Calculated properties

- dehydrated surface of amorphous SiO$_{2}$ bearing strained, exposed Si centers and 1.4 free OH groups per square nanometer, reaction HfCl4 → HfCl3* + Cl* (opening one of the surface's Si-O bonds), A = 1.45 nm², P = 10 Pa: transition-state theory on optB88-vdW//r²SCAN+rVV10 (remark: r2SCAN+rVV10 missed its lab check on sticking probabilities; a higher saddle may lie on the way; one patch of a glass that a learned potential made; the slab has a lower form) log10 of the net turnover frequency in s⁻¹ at 150 °C, neglecting competing reactions 4.2, log10 of the net turnover frequency in s⁻¹ at 250 °C, neglecting competing reactions 4.1, log10 of the net turnover frequency in s⁻¹ at 350 °C, neglecting competing reactions 4.1, log10 of the net turnover frequency in s⁻¹ at 450 °C, neglecting competing reactions 4.0
- Si-OH/Ge-H-terminated Si$_{0.5}$Ge$_{0.5}$(100), every dimer having OH on its Si and H on its Ge, on alternate sides of the row, reaction Mo(CO)6 → Mo(CO)5* + CO, A = 1.22 nm², P = 10 Pa: transition-state theory on HSE06-D3(BJ)//r²SCAN+rVV10 (remark: r2SCAN+rVV10 missed its lab check on sticking probabilities; one random arrangement of the alloy) log10 of the net turnover frequency in s⁻¹ at 150 °C, neglecting competing reactions -8.6, log10 of the net turnover frequency in s⁻¹ at 250 °C, neglecting competing reactions -7.0, log10 of the net turnover frequency in s⁻¹ at 350 °C, neglecting competing reactions -6.0, log10 of the net turnover frequency in s⁻¹ at 450 °C, neglecting competing reactions -5.1